According to PBE, TiSiC2 [P3m1] (+2.4% biaxial strain in the (0001) plane) has a calculated lowest direct bandgap of 1.151 eV.